Calculated properties

Compound & Case & Method & Remark & Result \\
\hline
amorphous Al$_2$O$_3$ on an amorphous In$_3$GaZn$_2$O$_8$ substrate & Ga atom (bonded to 5 O at 1.88 to 2.06 Å; 4.1 Å into the amorphous In3GaZn2O8 from the interface) in a stack & HSE06 hybrid DFT & one small model of the interface & ground-state IAO charge of Ga 1.01 e \\
Σ3 (441)/(225)[1-10] asymmetric tilt grain boundary in rock-salt TiN & - & PBEsol + Landauer transport & the same calculation in r2SCAN missed its lab check on pure metals' clean boundaries & specific resistance 1.06 fΩ m²; 1 − T̄ for electrons incident from the (441) grain (T̄ = mean transmission probability) 57.7 %; 1 − T̄ for electrons incident from the (225) grain (T̄ = mean transmission probability) 57.1 %; areal Landauer conductance 0.5394 ×10¹⁵ S/m² \\